First-principles data

[DFT-r2SCAN] Hf3CN2 (space group P2/m, #10), +3% biaxial strain in the (100) plane: calculated VBM–CBM gap = 0.00 eV